Computed values

At the r2SCAN meta-GGA level, tin ditelluride (P3̄m1) shows a width of the hyperbolic energy window of 0.00 eV, a chroma in the L*a*b* color space of 21, a lightness L* of 90, a red–green coordinate a* of -1, a color coordinate b* of 21 and a lowest principal plasma energy of 6.06 eV.

According to r2SCAN meta-GGA, the neodymium zinc oxide Nd₃ZnO (Cmcm) has a width of the hyperbolic energy window of 0.00 eV, a chroma in the L*a*b* color space of 9, a lightness L* of 81, a red–green coordinate a* of -1, a color coordinate b* of 9 and a lowest principal plasma energy of 2.60 eV.

According to r2SCAN meta-GGA, telluropalladinite (Pd₉Te₄) has a width of the hyperbolic energy window of 0.00 eV, a chroma in the L*a*b* color space of 6.7, a lightness L* of 78, a red–green coordinate a* of 2, a color coordinate b* of 7 and a lowest principal plasma energy of 1.40 eV.

According to r2SCAN meta-GGA, Sc2BiSe (I41/amd) has a width of the hyperbolic energy window of 0.00 eV, a chroma in the L*a*b* color space of 2, a lightness L* of 68, a red–green coordinate a* of -2, a color coordinate b* of 0.0 and a lowest principal plasma energy of 2.96 eV.

According to r2SCAN meta-GGA, the manganese palladium arsenide MnPd₂As (Fm3̄m) has a width of the hyperbolic energy window of 0.00 eV, a chroma in the L*a*b* color space of 2.7, a lightness L* of 75, a red–green coordinate a* of -3, a color coordinate b* of 1 and a lowest principal plasma energy of 5.11 eV.

According to r2SCAN meta-GGA, Ca₃ZnAl intermetallic (Cmcm) has a width of the hyperbolic energy window of 0.00 eV, a chroma in the L*a*b* color space of 4, a lightness L* of 84, a red–green coordinate a* of 2, a color coordinate b* of 4 and a lowest principal plasma energy of 2.69 eV.

At the r2SCAN meta-GGA level, the sodium zinc germanide Na₂ZnGe₃ (Cm) shows a width of the hyperbolic energy window of 0.00 eV, a chroma in the L*a*b* color space of 3, a lightness L* of 75, a red–green coordinate a* of 1, a color coordinate b* of -3 and a lowest principal plasma energy of 1.95 eV.

At the r²SCAN+rVV10 level, La4SiO2 (R-3m) shows a width of the hyperbolic energy window of 0.00 eV, a chroma in the L*a*b* color space of 18, a lightness L* of 76.3, a red–green coordinate a* of -2, a color coordinate b* of 18 and a lowest principal plasma energy of 1.86 eV.

According to r2SCAN meta-GGA, the zirconium oxide Zr₅O₂ (C2/c) has a width of the hyperbolic energy window of 0.00 eV, a chroma in the L*a*b* color space of 2, a lightness L* of 76, a red–green coordinate a* of -1, a color coordinate b* of 1 and a lowest principal plasma energy of 1.72 eV.

According to r²SCAN+rVV10, Ni4InSb (P-6m2) has a width of the hyperbolic energy window of 0.00 eV, a chroma in the L*a*b* color space of 5, a lightness L* of 73.4, a red–green coordinate a* of -1, a color coordinate b* of 5 and a lowest principal plasma energy of 3.47 eV.

According to r2SCAN meta-GGA, La2Te (R-3m) has a width of the hyperbolic energy window of 0.00 eV, a chroma in the L*a*b* color space of 13, a lightness L* of 65, a red–green coordinate a* of 6, a color coordinate b* of 12 and a lowest principal plasma energy of 1.33 eV.

At the r²SCAN+rVV10 level, In₄PbBi₃ intermetallic (I4/mcm) shows a width of the hyperbolic energy window of 0.00 eV, a chroma in the L*a*b* color space of 1, a lightness L* of 92, a red–green coordinate a* of -1, a color coordinate b* of 1 and a lowest principal plasma energy of 2.59 eV.

At the r2SCAN meta-GGA level, Lu11Ge10 (I4/mmm) shows a width of the hyperbolic energy window of 0.00 eV, a chroma in the L*a*b* color space of 1, a lightness L* of 75, a red–green coordinate a* of 1, a color coordinate b* of -1 and a lowest principal plasma energy of 1.16 eV.

According to r2SCAN meta-GGA, Sc₄GeSe₃ (I4/mmm) has a width of the hyperbolic energy window of 0.00 eV, a chroma in the L*a*b* color space of 1, a lightness L* of 65, a red–green coordinate a* of -1, a color coordinate b* of 0.0 and a lowest principal plasma energy of 3.50 eV.

According to r2SCAN meta-GGA, Ti₆CN (P3̄1c) has a width of the hyperbolic energy window of 0.00 eV, a chroma in the L*a*b* color space of 5, a lightness L* of 77, a red–green coordinate a* of 1, a color coordinate b* of 5 and a lowest principal plasma energy of 1.67 eV.

At the r2SCAN meta-GGA level, the lutetium ruthenium germanide Lu₄Ru₇Ge₆ (Im3̄m) shows a width of the hyperbolic energy window of 0.00 eV, a chroma in the L*a*b* color space of 6, a lightness L* of 78, a red–green coordinate a* of 1, a color coordinate b* of 6 and a lowest principal plasma energy of 2.29 eV.

According to r2SCAN meta-GGA, the palladium gold germanide Pd₆Au₅Ge (Immm) has a width of the hyperbolic energy window of 0.00 eV, a chroma in the L*a*b* color space of 6, a lightness L* of 81, a red–green coordinate a* of 1, a color coordinate b* of 6 and a lowest principal plasma energy of 4.82 eV.

At the r2SCAN meta-GGA level, the lanthanum aluminum oxide La₃AlO (Pm3̄m) shows a width of the hyperbolic energy window of 0.00 eV, a chroma in the L*a*b* color space of 3, a lightness L* of 82.5, a red–green coordinate a* of 3, a color coordinate b* of 0.0 and a lowest principal plasma energy of 3.85 eV.

According to r2SCAN meta-GGA, Tb₄FeGa₁₂ intermetallic (Im3̄m) has a width of the hyperbolic energy window of 0.00 eV, a chroma in the L*a*b* color space of 1, a lightness L* of 83, a red–green coordinate a* of 0.00, a color coordinate b* of -1 and a lowest principal plasma energy of 4.08 eV.

According to r2SCAN meta-GGA, TiWN2 (P4/mmm) has a width of the hyperbolic energy window of 0.00 eV, a chroma in the L*a*b* color space of 7, a lightness L* of 95.1, a red–green coordinate a* of -1, a color coordinate b* of 6 and a lowest principal plasma energy of 8.32 eV.

According to r2SCAN meta-GGA, the yttrium tin telluride Y₄SnTe₃ (Cmmm) has a width of the hyperbolic energy window of 0.00 eV, a chroma in the L*a*b* color space of 5, a lightness L* of 64, a red–green coordinate a* of -2, a color coordinate b* of 4 and a lowest principal plasma energy of 4.06 eV.

According to r2SCAN meta-GGA, ErMnSi (Pnma) has a width of the hyperbolic energy window of 0.00 eV, a chroma in the L*a*b* color space of 4, a lightness L* of 73, a red–green coordinate a* of -2, a color coordinate b* of -3 and a lowest principal plasma energy of 1.85 eV.

At the r2SCAN meta-GGA level, Fe₇Ni₅ intermetallic (P4/mmm) shows a width of the hyperbolic energy window of 0.00 eV, a chroma in the L*a*b* color space of 4, a lightness L* of 83, a red–green coordinate a* of -2, a color coordinate b* of 4 and a lowest principal plasma energy of 6.07 eV.

According to r2SCAN meta-GGA, the strontium zinc silicide Sr₂Zn₅Si₃ (P4mm) has a width of the hyperbolic energy window of 0.51 eV, a chroma in the L*a*b* color space of 5, a lightness L* of 75.1, a red–green coordinate a* of 2, a color coordinate b* of -5 and a lowest principal plasma energy of 2.12 eV.

According to r2SCAN meta-GGA, Ti₂Nb₅Mo₄ intermetallic (I4/mmm) has a width of the hyperbolic energy window of 0.00 eV, a chroma in the L*a*b* color space of 2, a lightness L* of 81, a red–green coordinate a* of 1, a color coordinate b* of 1 and a lowest principal plasma energy of 4.19 eV.

At the r2SCAN meta-GGA level, CsCl-type yttrium monosulphide shows a width of the hyperbolic energy window of 0.00 eV, a chroma in the L*a*b* color space of 13, a lightness L* of 50, a red–green coordinate a* of 9, a color coordinate b* of 9 and a lowest principal plasma energy of 4.61 eV.

At the r2SCAN meta-GGA level, BaSn₃ intermetallic (P6₃/mmc) shows a width of the hyperbolic energy window of 0.56 eV, a chroma in the L*a*b* color space of 4, a lightness L* of 81, a red–green coordinate a* of 4, a color coordinate b* of -3 and a lowest principal plasma energy of 2.65 eV.

According to r2SCAN meta-GGA, the titanium germanide Ti₅Ge₃ (P6₃/mcm) has a width of the hyperbolic energy window of 0.00 eV, a chroma in the L*a*b* color space of 7, a lightness L* of 78, a red–green coordinate a* of 1, a color coordinate b* of 7 and a lowest principal plasma energy of 2.08 eV.

According to r2SCAN meta-GGA, ZrNi₄Zn intermetallic (F4̄3m) has a width of the hyperbolic energy window of 0.00 eV, a chroma in the L*a*b* color space of 9, a lightness L* of 79, a red–green coordinate a* of 7, a color coordinate b* of 5.9 and a lowest principal plasma energy of 2.99 eV.

According to r2SCAN meta-GGA, Y4Ge3 (I-43d) has a width of the hyperbolic energy window of 0.00 eV, a chroma in the L*a*b* color space of 8, a lightness L* of 73, a red–green coordinate a* of -1, a color coordinate b* of 8 and a total solar absorptance of a smooth, flat surface of 51 %.

At the r2SCAN meta-GGA level, the hafnium cobalt silicide HfCo₂Si₂ (I4/mmm) shows a width of the hyperbolic energy window of 0.00 eV, a chroma in the L*a*b* color space of 4, a lightness L* of 73, a red–green coordinate a* of 1, a color coordinate b* of 4 and a lowest principal plasma energy of 3.77 eV.

At the r2SCAN meta-GGA level, DyRuGa3 (Pm-3m) shows a width of the hyperbolic energy window of 0.00 eV, a chroma in the L*a*b* color space of 4, a lightness L* of 78, a red–green coordinate a* of -2, a color coordinate b* of 3 and a lowest principal plasma energy of 3.52 eV.